formula; symmetry; method; result
Nb3Hf; Cmcm; r2SCAN; "nearest neighbours (Nb–Nb) 2.80 Å; nearest neighbours (Hf–Nb) 2.94 Å"
C2H4AgN5O5; Cc; r2SCAN+rVV10; "nearest neighbours (N–H) 1.02 Å; nearest neighbours (C–O) 1.22 Å; nearest neighbours (O–N) 1.24 Å; nearest neighbours (C–N) 1.37 Å; nearest neighbours (Ag–N) 2.31 Å"
AmMnSbO6; P-31c; r2SCAN+U; "nearest neighbours (Mn–O) 1.92 Å; nearest neighbours (Sb–O) 1.98 Å; nearest neighbours (Am–O) 2.38 Å"
PtNaF6; P312; r2SCAN; "nearest neighbours (Pt–F) 1.90 Å; nearest neighbours (Na–F) 2.29 Å"
BeMgGeO4; I-4; r2SCAN; "nearest neighbours (Be–O) 1.62 Å; nearest neighbours (Ge–O) 1.76 Å; nearest neighbours (Mg–O) 2.00 Å"
In2Ba7P; C2/c; r2SCAN; "nearest neighbours (Ba–P) 3.27 Å; nearest neighbours (Ba–In) 3.47 Å"
C8H8AgN3O3; P-1; r2SCAN+rVV10; "nearest neighbours (O–H) 0.98 Å; nearest neighbours (C–H) 1.08 Å; nearest neighbours (C–O) 1.25 Å; nearest neighbours (N–N) 1.31 Å; nearest neighbours (C–N) 1.36 Å; nearest neighbours (Ag–N) 2.19 Å"
ordered BaIn0.5Al0.5; Amm2; r2SCAN; "nearest neighbours (Al–Al) 2.64 Å; nearest neighbours (In–Al) 2.74 Å; nearest neighbours (Ba–Al) 3.54 Å; nearest neighbours (Ba–In) 3.61 Å"